First-principles data

When tricarbonyl(trimethylenemethane)ruthenium adsorbed on a full inhibitor layer of benzenethiol (bound by PhSH → C6H5S* + ½ H2; 5.4 per nm²), less one molecule per cell, on pristine Cu(111) (1.48 nm² cell) is calculated with r2SCAN+rVV10 (remark: not checked against measurements), the molecular adsorption energy, E(surface + molecule) − E(surface) − E(molecule) is -0.44 eV. We ran rev-vdW-DF2//r2SCAN+rVV10 on MoO2Cl2 adsorbed on a full inhibitor layer of diethyl sulfide (bound by Et2S → C2H5S* + C2H5*; 2.6 per nm²), less one molecule per cell, on bare Mo(110) (1.54 nm² cell) (remark: not checked against measurements; the reference layer relaxed to a lower form) and found that its molecular adsorption energy, E(surface + molecule) − E(surface) − E(molecule) is -4.07 eV. We ran r2SCAN+rVV10 on bis(2,4-dimethylpentadienyl)ruthenium adsorbed on AlN(0001) with θ(NH2) = 0.75 and θ(NH3) = 0.25 per top-layer Al atom (1.00 nm² cell) (remark: not checked against measurements; the polar slab has an unscreened field) and found that its molecular adsorption energy, E(surface + molecule) − E(surface) − E(molecule) is -0.73 eV. When tetrakis(ethylmethylamido)hafnium adsorbed on a full inhibitor layer of ethanol (bound by EtOH → C2H5O* + ½ H2; 5.7 per nm²) on pristine Ru(0001) (1.57 nm² cell) is calculated with optB88-vdW//r2SCAN+rVV10 (remark: not checked against measurements), the molecular adsorption energy, E(surface + molecule) − E(surface) − E(molecule) is -0.94 eV. We ran r2SCAN+rVV10 on ethanol adsorbed on methylated amorphous SiO2 as a model for SiOCH, with 2.8 Si–CH3 nm⁻² and 1.4 OH nm⁻² (1.45 nm² cell) (remark: not checked against measurements; one patch of a glass that a learned potential made; the slab may have a lower form) and found that its molecular adsorption energy, E(surface + molecule) − E(surface) − E(molecule) is -0.77 eV. We ran HSE06-D3(BJ)//r2SCAN+rVV10 on HfCl4 adsorbed on a full inhibitor layer of aniline (bound by aniline + OH* → C6H6N* + H2O; 4.5 per nm²), less one molecule per cell, on a-Al2O3 slab with 7.2 surface OH per nm² (1.11 nm² cell) (remark: not checked against measurements; one patch of a glass that a learned potential made; the slab has a lower form) and found that its molecular adsorption energy, E(surface + molecule) − E(surface) − E(molecule) is -1.72 eV. When Mo(CO)6 adsorbed on a full inhibitor layer of iodoethane (bound by EtI → C2H4* + I* + ½ H2; 2.7 per nm²), less one molecule per cell, on pristine W(110) (1.48 nm² cell) is calculated with rev-vdW-DF2//r2SCAN+rVV10 (remark: not checked against measurements; the reference layer relaxed to a lower form), the molecular adsorption energy, E(surface + molecule) − E(surface) − E(molecule) is -0.49 eV. We ran rev-vdW-DF2//r2SCAN+rVV10 on H2 adsorbed on amorphous HfO2 with 6.7 OH per nm², carrying the product of Mo(CO)6 → Mo(CO)5* + CO (1.19 nm² cell) (remark: not checked against measurements; one patch of a glass that a learned potential made) and found that its molecular adsorption energy, E(surface + molecule) − E(surface) − E(molecule) is -0.10 eV. We ran r2SCAN+rVV10 on butyltrihydroxysilane adsorbed on bare TiN(100) (1.16 nm² cell) (remark: not checked against measurements) and found that its molecular adsorption energy, E(surface + molecule) − E(surface) − E(molecule) is -2.17 eV. When RuO4 adsorbed on hydroxylated m-ZrO2(-111) with 4.5 bridging OH/nm² (1.33 nm² cell) is calculated with optB88-vdW//r2SCAN+rVV10 (remark: not checked against measurements; includes a rearrangement of the surface), the molecular adsorption energy, E(surface + molecule) − E(surface) − E(molecule) is -1.22 eV. When bis(cyclopentadienyl)ruthenium adsorbed on a full inhibitor layer of acetic acid (bound by AcOH + NH2* → C2H3O2* + NH3; 4.3 per nm²), less one molecule per cell, on amorphous Si3N4 film surface with NH2 and NH site densities of 4.3 and 4.3 nm⁻², respectively (1.16 nm² cell) is calculated with r2SCAN+rVV10 (remark: not checked against measurements; one patch of a glass that a learned potential made; the slab has a lower form), the molecular adsorption energy, E(surface + molecule) − E(surface) − E(molecule) is -0.85 eV. We ran rev-vdW-DF2//r2SCAN+rVV10 on HfCl4 adsorbed on a full inhibitor layer of acetylacetone (enol) (bound by Hacac + OH* → C5H7O2* + H2O; 2.8 per nm²) on wurtzite CoO(0001) with 5.7 bridging OH per nm² (a model of native cobalt oxide) (1.40 nm² cell) (remark: not checked against measurements; includes a rearrangement of the surface; this method nearly closes the oxide's gap) and found that its molecular adsorption energy, E(surface + molecule) − E(surface) − E(molecule) is -1.89 eV.